First-principles data

We ran PBE0-D3(BJ)//ωB97X-D3(BJ) on gas-phase negative ion formation via e⁻ + SbHF → SbH⁻ + F (remark: not checked against measurements) and found that its thermochemical threshold energy at 0 K is 2.86 eV.
When the gas-phase reaction MoCl5 + Si(NH2)(OSiH3)3 → Mo(NH2)Cl4 + SiCl(OSiH3)3 (second reactant: a molecular model of an amino group on oxide; surface modeled: silicon oxynitride) is calculated with transition-state theory with Eckart tunneling on PBE0-D3(BJ)//ωB97X-D3(BJ) (remark: not checked against measurements; overstated, as the saddle lies below the reactants), the log10 of the rate constant in cm³ molecule⁻¹ s⁻¹ (100 °C, high-pressure limit) is -18.2, the log10 of the rate constant in cm³ molecule⁻¹ s⁻¹ (200 °C, high-pressure limit) is -18.0, the log10 of the rate constant in cm³ molecule⁻¹ s⁻¹ (300 °C, high-pressure limit) is -17.9 and the log10 of the rate constant in cm³ molecule⁻¹ s⁻¹ (400 °C, high-pressure limit) is -17.8.
We ran ωB97M-V/SMD//B3LYP-D4 on Si–N bond scission by aqueous HF/H3PO4 in the SiN_x model cluster Si(NHSiH3)3-NH2 (3 additional explicit water molecules, 1 M preassociated etchant, associative pathway) (remark: this method missed its lab check) and found that its electronic energy of the reactant complex relative to the separated reactants is -73.6 kJ/mol, its electronic energy of the first transition state relative to the separated reactants (Si-O forms) is -67.9 kJ/mol, its electronic energy of the first intermediate relative to the separated reactants (adduct) is -92.8 kJ/mol, its electronic energy of the second transition state relative to the separated reactants (H transfer) is -74.8 kJ/mol, its electronic energy of the second intermediate relative to the separated reactants (adduct) is -113.8 kJ/mol and its electronic energy of the third transition state relative to the separated reactants (Si-F forms and 2 H transfers) is -76.7 kJ/mol.
When an isolated Mg⁰–Lu⁰ atom pair (zero of energy at infinitely separated atoms, lowest electronic state obtained) is calculated with scalar-relativistic r2SCAN (remark: not checked against measurements), the interaction energy (1.2 Å apart) is 48.02 eV, the interaction energy (1.3 Å apart) is 32.91 eV, the interaction energy (1.4 Å apart) is 22.84 eV, the interaction energy (1.5 Å apart) is 16.10 eV, the interaction energy (1.6 Å apart) is 11.58 eV and the interaction energy (1.8 Å apart) is 6.269 eV.
We ran transition-state theory on rev-vdW-DF2//r2SCAN+rVV10 on the reaction Ru(EtCp)2 → C14H17Ru* + H* (by C-H scission; Ru(EtCp)2 = bis(ethylcyclopentadienyl)ruthenium) at a full inhibitor layer of pyridine (bound by pyridine → C5H4N* + ½ H2; 4.6 per nm²) on clean (110) facet of Mo (1.54 nm² surface unit cell, gas-phase pressure of 10 Pa) (remark: not checked against measurements; the inhibitors move aside, over an unknown barrier; with estimated vibrations) and found that its Arrhenius activation energy of the reaction from the adsorbed state (250 °C) is 1.63 eV, its log10 of the rate constant of the reaction from the adsorbed state in s⁻¹ (250 °C) is -2.8, its log10 of the reverse rate constant in s⁻¹ (250 °C) is 9.1 and its log10 of the reaction probability per collision (250 °C) is -15.7.
When EtCp* → cyclo[C(CH2CH2)CHCHCHCH]* + H* on Ru(10-11) is calculated with harmonic transition-state theory on optB88-vdW//rev-vdW-DF2 (remark: the same calculation in rev-vdW-DF2 missed its lab check on barriers), the log10 of the forward rate constant in s⁻¹ (200 °C) is 8.1, the log10 of the forward rate constant in s⁻¹ (300 °C) is 8.9, the log10 of the forward rate constant in s⁻¹ (400 °C) is 9.5 and the log10 of the backward rate constant in s⁻¹ (300 °C, per site at unit coverages) is 6.4.
When the Si(NH2)F2-NHSiH3 + H2O reaction in aqueous solution (Si–N cleavage, silicon nitride cluster model) (associative mechanism, in pure water, 3 extra water molecules treated explicitly) is calculated with ωB97M-V/SMD//B3LYP-D4 (remark: this method missed its lab check), the electronic energy of the product complex relative to the separated reactants is -119.4 kJ/mol.
When Mo on W's site beside a vacancy of Se in free-standing monolayer 2H-WSe2 is calculated with HSE06 (remark: a lower bound, as the guest's own compounds aren't counted; not checked against measurements), the formation energy when neutral (W-rich, with Mo from bcc Mo) is 1.59 eV and the formation energy when neutral (Se-rich, with Mo from bcc Mo) is 0.62 eV.
We ran r2SCAN+rVV10 on the reaction [CHO2]* + MoO2Cl2 → Cl* + [CHO2]MoO2Cl at a full inhibitor layer of HCOOH (bound by HCOOH + NH2* → CHO2* + NH3; 4.3 per nm²) on amorphous Si3N4 with 4.3 NH2 and 4.3 NH per nm² (1.16 nm² cell) (remark: not checked against measurements; its edge-sharing tetrahedra may be unusually reactive; one patch of a glass that a learned potential made; the slab has a lower form) and found that its reaction energy (from the separated reactants to the separated products) is 0.43 eV.
We ran RPBE//r2SCAN+rVV10 on the etch step (*Ge)GeCl3 + H(g) → *Ge• + GeHCl3(g) (H• breaking the last Ge-Ge back bond; once the site has reacted with 2 Cl2) on Cl-terminated Ge(100)-(2×1), one Cl per dimer atom (lateral cell area of 1.28 nm²) (remark: not checked against measurements; includes the strain of a crowded layer) and found that its adsorption energy before reaction (negative if bound) is 0.08 eV, its reaction energy (from the separated reactants to the separated products) is -4.51 eV, its reaction energy (from the separated reactants to the adsorbed products, before desorption) is -4.30 eV and its desorption energy of the gaseous product is -0.21 eV.
When gaseous P2H4 (name: diphosphane) is calculated with r2SCAN-D4//ωB97X-D3(BJ) (remark: this method's mean absolute error is over its lab check's limit), the vertical ionization energy is 9.54 eV.
We ran optB88-vdW//rev-vdW-DF2 on the surface step CH3N(CH3)CH2CHN(CH3)CH3* + O* → CH3N(CH3)CH2CN(CH3)CH3* + OH* on the (111) face of nickel (remark: not checked against measurements) and found that its reaction energy (each species adsorbed separately) is 0.05 eV.
We ran r2SCAN + T-matrix and Boltzmann transport on Mg on Si's site in 4H-SiC (P63mc) (4H polytype, quasi-cubic (k) Si site, charge -2, no free-carrier scattering, averaged over directions) (remark: this method missed its lab check on dopants that give free carriers; the defect's scattering is probably a little low) and found that its threshold defect concentration (lowering the lattice thermal conductivity at 300 K by 10%) is 1.6e+19 cm⁻³ and its threshold defect concentration (lowering the lattice thermal conductivity at 300 K by 50%) is 3.8e+20 cm⁻³.
When TS2 for Ti–O bond cleavage in TiF3-OTi(OH)3 (TiO2 cluster model) by aqueous HF2⁻ (3 further explicit waters, etchant at 1 mol/L, a path on which the metal first binds the new group; at this point: Ti-F forms and H transfer) is calculated with B3LYP-D4/C-PCM, the Ti-O distance (bond to the leaving group) is 1.812 Å, the magnitude of the imaginary frequency is 84 cm-1, the Ti-F distance (forming bond) is 2.884 Å and the angle between the forming bond and the bond to the leaving group is 71 degrees.
When the (13 11 -1) face of Cu (Fm-3m) (off-cut from (110), not reconstructed) is calculated with PBEsol (remark: not checked against measurements), the work function is 4.47 eV.
When an O atom (bonded to 1 In, 1 Ga and 1 Zn; 3.73 Å from the defect) at interstitial H (charge +1; as a hydroxyl; nearest metals Ga at 2.2 Å, Zn at 2.3 Å, Zn at 2.4 Å, In at 3.1 Å and Ga at 3.1 Å) in low-density a-InGaZnO4 model with ρ = 4.75 g·cm⁻³ is calculated with LAK on r2SCAN geometries (remark: such values missed their lab check; a learned potential made the glass; includes a lasting rearrangement of the glass), the quadrupole coupling C_Q of ¹⁷O is 5.39 MHz.